## Zn₂CdSSe₂ (Cm)
PBEsol results
bulk modulus: 64 GPa

## WNb₂Ge₂ (P4/mbm)
r2SCAN results
bulk modulus: 206 GPa

## In₃VO₆ (R3)
MACE-MPA-0 (machine-learned potential) results
bulk modulus: 160 GPa

## Ta5V2C7 (R-3m)
PBEsol results
bulk modulus: 332 GPa

## SnBe₄Li₈Ge₃ (P4̄3m)
MACE-MPA-0 (machine-learned potential) results
bulk modulus: 58 GPa

## AuTi₆As₂ (P6̄2m)
PBEsol results
bulk modulus: 148 GPa

## Al₂K₂SeSTe₂ (C2)
r2SCAN results
bulk modulus: 26 GPa

## PdRu₄Ti₅ (P4/mmm)
PET-OMat-S (machine-learned potential) results
bulk modulus: 190 GPa

## Co4Pd4PtNi4 (I4/m)
EAM (force field) results
bulk modulus: 178 GPa

## ScSr₂O₃Cl (P4/nmm)
MACE-MPA-0 (machine-learned potential) results
bulk modulus: 72 GPa

## Cs5AgBr4 (I4/mmm)
PET-OMat-S (machine-learned potential) results
bulk modulus: 9 GPa

## RuTiHf (Cmcm)
MACE-MPA-0 (machine-learned potential) results
bulk modulus: 157 GPa